Simulation summary

La3Pt7Ag2 in #12, neutral vacant La site (Va_La) (16-fold site), 36-atom host supercell
functional: hybrid DFT (HSE06)
density of electronic states g(E) within roughly 0.4 eV on either side of the Fermi level: 0.416 states/eV per atom

Ti5In3 in #193, neutral N interstitial defect (N_i), 32-atom host supercell
functional: DFT (r2SCAN)
density of electronic states g(E) within roughly 0.4 eV on either side of the Fermi level: 1.036 states/eV per atom

Cr3Ir in #71
functional: rMS-RPBEl
density of electronic states g(E) within roughly 0.4 eV on either side of the Fermi level: 1.038 states/eV per atom

theta-Al2Cu in #140, Nb at the Cu position (Nb_Cu), with 25% niobium
functional: MS2
density of electronic states g(E) within roughly 0.4 eV on either side of the Fermi level: 0.404 states/eV per atom

Pt5AlSi in P4/mmm, neutral Pt-on-Al antisite, 28-atom cell
functional: DFT (r2SCAN)
density of electronic states g(E) within roughly 0.4 eV on either side of the Fermi level: 0.537 states/eV per atom

RbCuF3 in #65, Ba at the Rb position (Ba_Rb), site fraction 1/6
functional: OFR2
density of electronic states g(E) within roughly 0.4 eV on either side of the Fermi level: 0.366 states/eV per atom

Sc2ZnAl3 in #194, Cu at the Zn position (Cu_Zn), site fraction 1/6
functional: hybrid DFT (HSE06)
density of electronic states g(E) within roughly 0.4 eV on either side of the Fermi level: 0.554 states/eV per atom

HfPt2NiSi4 in Pm, Ag substituting for Pt (9-fold site), 1 in 8
functional: hybrid DFT (HSE06)
density of electronic states g(E) within roughly 0.4 eV on either side of the Fermi level: 0.270 states/eV per atom

Hf3TiN in #38
functional: DFT (PBEsol)
remark: doubtful: it relaxed to a cell whose proportions differ from the given one's by over 8%
density of electronic states g(E) within roughly 0.4 eV on either side of the Fermi level: 0.777 states/eV per atom
maximum zone-centre vibrational frequency of the computational cell: 545.4 cm^-1
ΔH_mix relative to Ti4N (Cmmm) and Hf4N (Cmmm): 29.81 meV per atom

Pt3Ag3Te8 in #166, neutral antisite Ag on the Te sublattice (Ag_Te) (next to 1 Ag and 3 Pt), 28-atom host supercell
functional: TASK
density of electronic states g(E) within roughly 0.4 eV on either side of the Fermi level: 0.489 states/eV per atom

WRu3Si2 in #123
functional: HISS
density of electronic states g(E) within roughly 0.4 eV on either side of the Fermi level: 0.252 states/eV per atom
shear modulus (VRH average): 148.7 GPa
Young's modulus (Voigt–Reuss–Hill average): 388.8 GPa
stiffness matrix element C11: 653.8 GPa
stiffness matrix element C12: 147.5 GPa
stiffness matrix element C13: 215.4 GPa

BaAgCuSb2 in P4/nmm
functional: DFT (PBEsol)
density of electronic states g(E) within roughly 0.4 eV on either side of the Fermi level: 0.322 states/eV per atom

Nb2O3 in C2/c
functional: AM05
density of electronic states g(E) within roughly 0.4 eV on either side of the Fermi level: 0.266 states/eV per atom

Co2Al3Si in Fd-3m
functional: r2SCAN+rVV10
density of electronic states g(E) within roughly 0.4 eV on either side of the Fermi level: 0.315 states/eV per atom

CoNiW2P4 in #164, neutral vacant Ni site (Va_Ni), 32-atom host supercell
functional: DFT (r2SCAN)
density of electronic states g(E) within roughly 0.4 eV on either side of the Fermi level: 0.328 states/eV per atom

T′-La2CuO4, Sc at the La position (Sc_La), site fraction 1/10
functional: hybrid DFT (HSE06)
density of electronic states g(E) within roughly 0.4 eV on either side of the Fermi level: 0.093 states/eV per atom

TaMo4S6Se4 in #8, Bi at the Se position (Bi_Se) (site 2 of 4), site fraction 1/8
functional: rVV10
density of electronic states g(E) within roughly 0.4 eV on either side of the Fermi level: 0.371 states/eV per atom

La2Cu3ZnAl4 in P-4m2, neutral Cu-on-Al antisite (site 1 of 3), 30-atom cell
functional: HISS
density of electronic states g(E) within roughly 0.4 eV on either side of the Fermi level: 0.450 states/eV per atom

Ti3Ir2Zn3 in #189, neutral antisite Ir on the Ti sublattice (Ir_Ti), 24-atom host supercell
functional: DFT (PBEsol)
density of electronic states g(E) within roughly 0.4 eV on either side of the Fermi level: 0.587 states/eV per atom

Ti4SnC2Se in #187, Mo at the Ti position (Mo_Ti) (site 1 of 2), site fraction 1/16
functional: hybrid DFT (HSE06)
density of electronic states g(E) within roughly 0.4 eV on either side of the Fermi level: 0.341 states/eV per atom

HfNi2Si2 in #139, Al at the Ni position (Al_Ni), site fraction 1/10
functional: hybrid DFT (HSE06)
density of electronic states g(E) within roughly 0.4 eV on either side of the Fermi level: 0.291 states/eV per atom

IrSn in #164, Sb at the Ir position (Sb_Ir), site fraction 1/18
functional: DFT (PBEsol)
density of electronic states g(E) within roughly 0.4 eV on either side of the Fermi level: 0.460 states/eV per atom

Y3IrAl3SnGe in #143, neutral vacant Y site (Va_Y), 27-atom host supercell
functional: HISS
density of electronic states g(E) within roughly 0.4 eV on either side of the Fermi level: 0.144 states/eV per atom

Y6SbTe3S2 in #12
functional: vdW-DF3-opt2
density of electronic states g(E) within roughly 0.4 eV on either side of the Fermi level: 0.434 states/eV per atom